{"compound": "scandium carbide Sc5C", "space_group": "R-3m", "method": "r²SCAN+rVV10", "remark": "the magnetic order is undecided", "net spin moment [μB/atom]": 0.39}
{"compound": "3R-LaCuO2", "method": "DD-r²SCANH with spin-orbit coupling", "calculated band gap E_g [eV]": 4.48}
{"compound": "La-Fe-Al compound La23FeAl72", "space_group": "P-6m2", "method": "r²SCAN", "ρ [g/cm³]": 4.06, "E_compound − E_competing phases [meV atom⁻¹]": 41, "atomization energy per atom [eV per atom]": 4.11, "density of states at the Fermi energy [per eV per atom]": 0.33}
{"compound": "La2Ni2Cd", "space_group": "P4/mbm", "method": "r²SCAN+rVV10", "bulk modulus B_0 [GPa]": 67}
{"compound": "calcium gallium phosphide Ca3Ga2P4", "space_group": "C2/c", "method": "HSE", "calculated band gap E_g [eV]": 1.68}
{"compound": "barium tungsten oxide Ba2WO5", "space_group": "Pnma", "method": "r²SCAN+rVV10, with faces that a learned potential relaxed and DFT didn't", "formation energy of a 5 nm nanoparticle from MLIP-relaxed slabs (no DFT relaxation) [eV per atom]": -2.922}
{"compound": "calcium rhodium arsenide Ca2Rh2As", "space_group": "Fdd2", "method": "r²SCAN", "bulk modulus B_0 [GPa]": 77}
{"compound": "aluminum titanium oxide Al4TiO8", "space_group": "C2/m", "method": "r²SCAN", "electron polaron level below the CBM [eV]": 1.51, "E_ST (electron) [eV]": 0.65, "self-trapping energy of a metal- or metalloid-centered electron polaron [eV]": 0.65}
{"compound": "Bi3InSi6O18", "space_group": "P3", "method": "DD-RSH-CAM with spin-orbit coupling", "calculated band gap E_g [eV]": 5.47}
{"compound": "Nb10C7", "space_group": "C2/m", "method": "DFT-LDA", "net spin moment [μB/atom]": 0.00}
{"compound": "Al2GeTe", "space_group": "I-42d", "method": "derived from HSE06, and from the study of doping limits (r²SCAN, against HSE06's band edges)", "doping-limit window width [eV]": 1.15}
{"compound": "titanium tungsten carbide Ti4WC5", "space_group": "C2/m", "system": "rich: C", "method": "r²SCAN", "surface energy of the easiest face's energetically favored termination at the upper limit of the C chemical potential [J/m^2]": 1.59, "Φ (lowest-energy face, lowest-energy termination, C-rich limit) [eV]": 3.90}